First-principles data

We ran r2SCAN+U on Li2Mn3O7 (P-1) and found that its bulk modulus is 99 GPa.

We ran DFT-PBEsol on cubic Zr4BN3 (Pm-3m, #221) and found that its bulk modulus is 241 GPa.